Simulation summary

With optB88-vdW, we obtain for a neutral indium interstitial in tetragonal Ca2Pt3InAl4 (P-4m2) (periodic cell with 30 atoms) an average DOS within approximately ±0.4 eV of the Fermi level of 0.435 states/eV per atom. With TM, we obtain for orthorhombic Ag2SbTe2Se (Cmc21) an average DOS within approximately ±0.4 eV of the Fermi level of 0.661 states/eV per atom. With rMS-RPBEl, we obtain for Mo substituting for W (site 1 of 3) in NbW3Se6Te2 (Pm) (1 in 6) an average DOS within approximately ±0.4 eV of the Fermi level of 0.308 states/eV per atom. Calculations on a neutral vacancy on the tantalum sublattice (site 3 of 4) in triclinic Zr3Ta4C7 (P1) (periodic cell with 42 atoms) with r2SCAN+SOC yield an average DOS within approximately ±0.4 eV of the Fermi level of 0.237 states/eV per atom. With HSEsol, we obtain for a neutral O interstitial in Ru2CuAl3 (P4/mmm) (24-atom cell) (remark: doubtful) an average DOS within approximately ±0.4 eV of the Fermi level of 0.192 states/eV per atom. Calculations on a neutral silicon-on-gold antisite in tetragonal BaAuIn2Si (I4mm) (periodic cell with 25 atoms) with r2SCAN yield an average DOS within approximately ±0.4 eV of the Fermi level of 0.307 states/eV per atom. With optB86b-vdW, we obtain for tetragonal RuRhNi2Al4 (P4/mmm) an average DOS within approximately ±0.4 eV of the Fermi level of 0.446 states/eV per atom. With PBEsol, we obtain for selenium on the iridium site in pyrite iridium dioxide (1-in-16 replacement) an average DOS within approximately ±0.4 eV of the Fermi level of 0.567 states/eV per atom.